DFT results

Within HSE06@PBE, rhombohedral Na4HgP2 (space group R-3m) is found to have a calculated E_g^dir of 1.804 eV. The (10-10) surface of trigonal Zn3S2Se (space group P31m) (film thickness 11.5 Å) was studied in LDA, where its calculated E_g^dir equals 2.055 eV. As measured, Al0.4Ga0.6Sb (alloy, F-43m) has a band gap of 1.16 eV (300 K, cast ingot, p-type 8.6e17 to 2.8e18 cm-3, optical). Within HISS, the (100) surface of monoclinic Ga3Al2Sb5 (space group C2) (film thickness 14.5 Å) is found to have a calculated E_g^dir of 0.965 eV. The (100) surface of orthorhombic Ga3AlP3As (space group Pmm2) (film thickness 9.7 Å) was studied in r²SCAN, where its calculated E_g^dir equals 1.678 eV.